DFT results

Calculations on FeGa2S5 (Pmn2_1) with PET-MAD, harmonic, on a structure that the potential relaxed and DFT didn't yield a MLIP-predicted lowest ω_opt(Γ) (< 0 if imaginary) of 6 cm-1, a highest Γ-point phonon frequency without LO-TO splitting (machine-learning potential) of 458 cm-1, a lowest phonon frequency at cell-doubling wavevectors from a machine-learning potential (negative if imaginary) of 3 cm-1, a largest imaginary phonon frequency from a machine-learning potential (given as negative, 0 if none) of 0 cm-1, a maximum phonon frequency (machine-learning potential) of 458 cm-1 and an average vibrational frequency calculated with a machine-learned force field of 256 cm-1. Calculations on Cr2O5V (P-1) with PET-OMat, harmonic, on a structure that the potential relaxed and DFT didn't yield a MLIP-predicted lowest ω_opt(Γ) (< 0 if imaginary) of 175 cm-1, a highest Γ-point phonon frequency without LO-TO splitting (machine-learning potential) of 714 cm-1, a lowest phonon frequency at cell-doubling wavevectors from a machine-learning potential (negative if imaginary) of 96 cm-1, a largest imaginary phonon frequency from a machine-learning potential (given as negative, 0 if none) of 0 cm-1, a maximum phonon frequency (machine-learning potential) of 778 cm-1 and an average vibrational frequency calculated with a machine-learned force field of 397 cm-1. With PET-MAD, harmonic, on a structure that the potential relaxed and DFT didn't, we obtain for Ga2N (C222_1) a MLIP-predicted lowest ω_opt(Γ) (< 0 if imaginary) of 17 cm-1, a highest Γ-point phonon frequency without LO-TO splitting (machine-learning potential) of 714 cm-1, a lowest phonon frequency at cell-doubling wavevectors from a machine-learning potential (negative if imaginary) of 8 cm-1, a largest imaginary phonon frequency from a machine-learning potential (given as negative, 0 if none) of 0 cm-1, a maximum phonon frequency (machine-learning potential) of 722 cm-1 and an average vibrational frequency calculated with a machine-learned force field of 323 cm-1. Calculations on BiNi2O6Ti (R3) with PET-OMat, harmonic, on a structure that the potential relaxed and DFT didn't yield a MLIP-predicted lowest ω_opt(Γ) (< 0 if imaginary) of 78 cm-1, a highest Γ-point phonon frequency without LO-TO splitting (machine-learning potential) of 708 cm-1, a lowest phonon frequency at cell-doubling wavevectors from a machine-learning potential (negative if imaginary) of 45 cm-1, a largest imaginary phonon frequency from a machine-learning potential (given as negative, 0 if none) of 0 cm-1, a maximum phonon frequency (machine-learning potential) of 715 cm-1 and an average vibrational frequency calculated with a machine-learned force field of 327 cm-1. Calculations on Cu2V3W5 (P4/nmm) with PET-OMat, harmonic, on a structure that the potential relaxed and DFT didn't yield a MLIP-predicted lowest ω_opt(Γ) (< 0 if imaginary) of 6 cm-1, a highest Γ-point phonon frequency without LO-TO splitting (machine-learning potential) of 303 cm-1, a lowest phonon frequency at cell-doubling wavevectors from a machine-learning potential (negative if imaginary) of -61 cm-1, a largest imaginary phonon frequency from a machine-learning potential (given as negative, 0 if none) of -61 cm-1 and a maximum phonon frequency (machine-learning potential) of 306 cm-1. Calculations on ErO6SeY (Cc) with PET-OMat, harmonic, on a structure that the potential relaxed and DFT didn't yield a MLIP-predicted lowest ω_opt(Γ) (< 0 if imaginary) of 73 cm-1, a highest Γ-point phonon frequency without LO-TO splitting (machine-learning potential) of 842 cm-1, a lowest phonon frequency at cell-doubling wavevectors from a machine-learning potential (negative if imaginary) of 43 cm-1, a largest imaginary phonon frequency from a machine-learning potential (given as negative, 0 if none) of 0 cm-1, a maximum phonon frequency (machine-learning potential) of 863 cm-1 and an average vibrational frequency calculated with a machine-learned force field of 346 cm-1. Calculations on YVCo3 (Pmmn) with PET-OMat, harmonic, on a structure that the potential relaxed and DFT didn't yield a MLIP-predicted lowest ω_opt(Γ) (< 0 if imaginary) of 30 cm-1, a highest Γ-point phonon frequency without LO-TO splitting (machine-learning potential) of 296 cm-1, a lowest phonon frequency at cell-doubling wavevectors from a machine-learning potential (negative if imaginary) of 14 cm-1, a largest imaginary phonon frequency from a machine-learning potential (given as negative, 0 if none) of 0 cm-1, a maximum phonon frequency (machine-learning potential) of 313 cm-1 and an average vibrational frequency calculated with a machine-learned force field of 170 cm-1. Calculations on As2S3Sc4 (Immm) with PET-MAD, harmonic, on a structure that the potential relaxed and DFT didn't yield a MLIP-predicted lowest ω_opt(Γ) (< 0 if imaginary) of 93 cm-1, a highest Γ-point phonon frequency without LO-TO splitting (machine-learning potential) of 329 cm-1, a lowest phonon frequency at cell-doubling wavevectors from a machine-learning potential (negative if imaginary) of 37 cm-1, a largest imaginary phonon frequency from a machine-learning potential (given as negative, 0 if none) of 0 cm-1, a maximum phonon frequency (machine-learning potential) of 338 cm-1 and an average vibrational frequency calculated with a machine-learned force field of 200 cm-1. With PET-OMat, harmonic, on a structure that the potential relaxed and DFT didn't, we obtain for AsC3Sc5 (Cmcm) a MLIP-predicted lowest ω_opt(Γ) (< 0 if imaginary) of -53 cm-1, a highest Γ-point phonon frequency without LO-TO splitting (machine-learning potential) of 1335 cm-1, a lowest phonon frequency at cell-doubling wavevectors from a machine-learning potential (negative if imaginary) of -53 cm-1, a largest imaginary phonon frequency from a machine-learning potential (given as negative, 0 if none) of -53 cm-1 and a maximum phonon frequency (machine-learning potential) of 1335 cm-1. Calculations on Bi2FeW (P-3m1) with PET-OMat, harmonic, on a structure that the potential relaxed and DFT didn't yield a MLIP-predicted lowest ω_opt(Γ) (< 0 if imaginary) of -6 cm-1, a highest Γ-point phonon frequency without LO-TO splitting (machine-learning potential) of 293 cm-1, a lowest phonon frequency at cell-doubling wavevectors from a machine-learning potential (negative if imaginary) of -5 cm-1, a largest imaginary phonon frequency from a machine-learning potential (given as negative, 0 if none) of -6 cm-1 and a maximum phonon frequency (machine-learning potential) of 293 cm-1. With PET-OMat, harmonic, on a structure that the potential relaxed and DFT didn't, we obtain for MnO7SeW (P2_1/c) a MLIP-predicted lowest ω_opt(Γ) (< 0 if imaginary) of 58 cm-1, a highest Γ-point phonon frequency without LO-TO splitting (machine-learning potential) of 900 cm-1, a lowest phonon frequency at cell-doubling wavevectors from a machine-learning potential (negative if imaginary) of 39 cm-1, a largest imaginary phonon frequency from a machine-learning potential (given as negative, 0 if none) of 0 cm-1, a maximum phonon frequency (machine-learning potential) of 906 cm-1 and an average vibrational frequency calculated with a machine-learned force field of 380 cm-1. Calculations on O7PTmW (P2_1) with PET-OMat, harmonic, on a structure that the potential relaxed and DFT didn't yield a MLIP-predicted lowest ω_opt(Γ) (< 0 if imaginary) of 27 cm-1, a highest Γ-point phonon frequency without LO-TO splitting (machine-learning potential) of 1053 cm-1, a lowest phonon frequency at cell-doubling wavevectors from a machine-learning potential (negative if imaginary) of 12 cm-1, a largest imaginary phonon frequency from a machine-learning potential (given as negative, 0 if none) of 0 cm-1, a maximum phonon frequency (machine-learning potential) of 1118 cm-1 and an average vibrational frequency calculated with a machine-learned force field of 432 cm-1. With PET-MAD, harmonic, on a structure that the potential relaxed and DFT didn't, we obtain for O4PdSc2 (Cmce) a MLIP-predicted lowest ω_opt(Γ) (< 0 if imaginary) of 97 cm-1, a highest Γ-point phonon frequency without LO-TO splitting (machine-learning potential) of 654 cm-1, a lowest phonon frequency at cell-doubling wavevectors from a machine-learning potential (negative if imaginary) of 30 cm-1, a largest imaginary phonon frequency from a machine-learning potential (given as negative, 0 if none) of 0 cm-1, a maximum phonon frequency (machine-learning potential) of 687 cm-1 and an average vibrational frequency calculated with a machine-learned force field of 367 cm-1. Calculations on CNbO4 (P4_2/mnm) with PET-MAD, harmonic, on a structure that the potential relaxed and DFT didn't yield a MLIP-predicted lowest ω_opt(Γ) (< 0 if imaginary) of 20 cm-1, a highest Γ-point phonon frequency without LO-TO splitting (machine-learning potential) of 1731 cm-1, a lowest phonon frequency at cell-doubling wavevectors from a machine-learning potential (negative if imaginary) of 5 cm-1 and a maximum phonon frequency (machine-learning potential) of 1731 cm-1. Calculations on BaPt5Sr3 (Pbcm) with PET-MAD, harmonic, on a structure that the potential relaxed and DFT didn't yield a MLIP-predicted lowest ω_opt(Γ) (< 0 if imaginary) of 12 cm-1, a highest Γ-point phonon frequency without LO-TO splitting (machine-learning potential) of 183 cm-1, a lowest phonon frequency at cell-doubling wavevectors from a machine-learning potential (negative if imaginary) of 6 cm-1, a largest imaginary phonon frequency from a machine-learning potential (given as negative, 0 if none) of 0 cm-1, a maximum phonon frequency (machine-learning potential) of 183 cm-1 and an average vibrational frequency calculated with a machine-learned force field of 94 cm-1. Calculations on Ge7Zr (Cmcm) with PET-MAD, harmonic, on a structure that the potential relaxed and DFT didn't yield a MLIP-predicted lowest ω_opt(Γ) (< 0 if imaginary) of -27 cm-1, a highest Γ-point phonon frequency without LO-TO splitting (machine-learning potential) of 306 cm-1, a lowest phonon frequency at cell-doubling wavevectors from a machine-learning potential (negative if imaginary) of -24 cm-1, a largest imaginary phonon frequency from a machine-learning potential (given as negative, 0 if none) of -27 cm-1 and a maximum phonon frequency (machine-learning potential) of 306 cm-1. With PET-MAD, harmonic, on a structure that the potential relaxed and DFT didn't, we obtain for AgGa4P3Se2 (C2/c) a MLIP-predicted lowest ω_opt(Γ) (< 0 if imaginary) of 14 cm-1, a highest Γ-point phonon frequency without LO-TO splitting (machine-learning potential) of 378 cm-1, a lowest phonon frequency at cell-doubling wavevectors from a machine-learning potential (negative if imaginary) of 7 cm-1, a largest imaginary phonon frequency from a machine-learning potential (given as negative, 0 if none) of 0 cm-1, a maximum phonon frequency (machine-learning potential) of 379 cm-1 and an average vibrational frequency calculated with a machine-learned force field of 196 cm-1. Calculations on NiHf2GeTe5 (R-3m) with PET-OMat, harmonic, on a structure that the potential relaxed and DFT didn't yield a MLIP-predicted lowest ω_opt(Γ) (< 0 if imaginary) of 6 cm-1, a highest Γ-point phonon frequency without LO-TO splitting (machine-learning potential) of 223 cm-1, a lowest phonon frequency at cell-doubling wavevectors from a machine-learning potential (negative if imaginary) of 3 cm-1, a largest imaginary phonon frequency from a machine-learning potential (given as negative, 0 if none) of 0 cm-1, a maximum phonon frequency (machine-learning potential) of 224 cm-1 and an average vibrational frequency calculated with a machine-learned force field of 111 cm-1. Calculations on HfO4Zn2 (Pnnm) with PET-MAD, harmonic, on a structure that the potential relaxed and DFT didn't yield a MLIP-predicted lowest ω_opt(Γ) (< 0 if imaginary) of 40 cm-1, a highest Γ-point phonon frequency without LO-TO splitting (machine-learning potential) of 729 cm-1, a lowest phonon frequency at cell-doubling wavevectors from a machine-learning potential (negative if imaginary) of 26 cm-1, a largest imaginary phonon frequency from a machine-learning potential (given as negative, 0 if none) of 0 cm-1, a maximum phonon frequency (machine-learning potential) of 749 cm-1 and an average vibrational frequency calculated with a machine-learned force field of 333 cm-1.